First-principles data

Within PBEsol, the (0001) face of Mo2Ru5 (space group #166) (thickness t = 15.5 Å) is found to have an electronic DOS in a window of about ±0.2 eV centered on the Fermi energy of 1.117 states/eV per atom.
Within PBEsol, ScBi2S4Cl (space group C2/m) is found to have an E_form of -1.00 eV atom⁻¹.
Within HSE06, a (11-20)-oriented film of ZrTa2WC4 (t ≈ 8 Å, outermost Ta atoms replaced with Hf) is found to have a calculated band gap of 0.00 eV.
Within PBEsol, Ca2Pd2In (space group #15) is found to have an E_form of -0.71 eV atom⁻¹.